compound & space group & method & result \\
\hline
orthorhombic AsBa$_2$MgP & Cmc2$_1$ & r2SCAN+rVV10 and r2SCAN & stiffness matrix element C$_{44}$ 23.1 GPa; stiffness matrix element C$_{55}$ 31.2 GPa; stiffness matrix element C$_{66}$ 28.0 GPa \\
γ-selenium dioxide & - & r2SCAN+rVV10 and r2SCAN & stiffness matrix element C$_{11}$ 146 GPa; stiffness matrix element C$_{12}$ 13.8 GPa; stiffness matrix element C$_{13}$ 8.8 GPa; stiffness matrix element C$_{22}$ 54.9 GPa; stiffness matrix element C$_{23}$ 22.7 GPa; stiffness matrix element C$_{33}$ 31.1 GPa \\
4H-tin disulfide & - & r2SCAN+rVV10 and r2SCAN & stiffness matrix element C$_{11}$ 135 GPa; stiffness matrix element C$_{12}$ 35.8 GPa; stiffness matrix element C$_{13}$ 11.0 GPa; stiffness matrix element C$_{33}$ 28.5 GPa; stiffness matrix element C$_{44}$ 9.6 GPa \\
Cu2CdGeSe3S & Cm & r2SCAN & stiffness matrix element C$_{46}$ -0.4 GPa \\
monoclinic CdPSb & C2 & r2SCAN+rVV10 and r2SCAN & stiffness matrix element C$_{44}$ 6.3 GPa; stiffness matrix element C$_{55}$ 35.1 GPa; stiffness matrix element C$_{66}$ 33.7 GPa; stiffness matrix element C$_{15}$ -6.4 GPa; stiffness matrix element C$_{25}$ 2.1 GPa; stiffness matrix element C$_{35}$ -15.6 GPa \\
monoclinic Ga$_7$InN$_8$ & Cm & r2SCAN & stiffness matrix element C$_{46}$ 0.8 GPa \\
monoclinic Bi$_{10}$Mo$_3$O$_{24}$ & C2 & r2SCAN & stiffness matrix element C$_{44}$ 35.1 GPa; stiffness matrix element C$_{55}$ 30.2 GPa; stiffness matrix element C$_{66}$ 29.1 GPa; stiffness matrix element C$_{15}$ 10.2 GPa; stiffness matrix element C$_{25}$ -3.4 GPa; stiffness matrix element C$_{35}$ 1.6 GPa \\
rhombohedral CrNb$_3$O$_{24}$P$_6$ & R3 & r2SCAN+U and HSE06 & stiffness matrix element C$_{15}$ -0.4 GPa \\
orthorhombic BaAl$_2$O$_4$ (barium aluminate) & Ama2 & r2SCAN & stiffness matrix element C$_{44}$ 31.2 GPa; stiffness matrix element C$_{55}$ 42.8 GPa; stiffness matrix element C$_{66}$ 52.0 GPa \\
monoclinic Ag$_2$CdS$_3$SeSn & Cm & r2SCAN+rVV10 and r2SCAN & stiffness matrix element C$_{11}$ 84.7 GPa; stiffness matrix element C$_{12}$ 38.4 GPa; stiffness matrix element C$_{13}$ 53.9 GPa; stiffness matrix element C$_{22}$ 78.2 GPa; stiffness matrix element C$_{23}$ 50.6 GPa; stiffness matrix element C$_{33}$ 71.1 GPa \\
monoclinic Mg$_2$N$_8$Si$_5$ & Cc & r2SCAN & stiffness matrix element C$_{46}$ -2.2 GPa \\
tetragonal Al$_2$GeSe & I$\bar{4}$2d & r2SCAN & stiffness matrix element C$_{11}$ 93.1 GPa; stiffness matrix element C$_{12}$ 49.4 GPa; stiffness matrix element C$_{13}$ 45.7 GPa; stiffness matrix element C$_{33}$ 99.7 GPa; stiffness matrix element C$_{44}$ 45.2 GPa; stiffness matrix element C$_{66}$ 48.6 GPa \\
tetragonal CdGe$_2$P$_4$Zn & I$\bar{4}$ & r2SCAN & stiffness matrix element C$_{11}$ 122 GPa; stiffness matrix element C$_{12}$ 55.6 GPa; stiffness matrix element C$_{13}$ 59.3 GPa; stiffness matrix element C$_{33}$ 117 GPa; stiffness matrix element C$_{44}$ 60.3 GPa; stiffness matrix element C$_{66}$ 58.6 GPa \\
hexagonal CuGeLa$_3$S$_7$ & P6$_3$ & r2SCAN & stiffness matrix element C$_{11}$ 114 GPa; stiffness matrix element C$_{12}$ 38.2 GPa; stiffness matrix element C$_{13}$ 46.2 GPa; stiffness matrix element C$_{33}$ 94.0 GPa; stiffness matrix element C$_{44}$ 34.7 GPa \\
Bi3CoO7 & Ama2 & r2SCAN+U & stiffness matrix element C$_{44}$ 54.7 GPa; stiffness matrix element C$_{55}$ 37.9 GPa; stiffness matrix element C$_{66}$ 58.9 GPa \\
tetragonal Ag$_2$BeGeSe$_4$ & I$\bar{4}$ & r2SCAN & stiffness matrix element C$_{11}$ 83.4 GPa; stiffness matrix element C$_{12}$ 51.9 GPa; stiffness matrix element C$_{13}$ 51.1 GPa; stiffness matrix element C$_{33}$ 68.0 GPa; stiffness matrix element C$_{44}$ 19.6 GPa; stiffness matrix element C$_{66}$ 30.3 GPa \\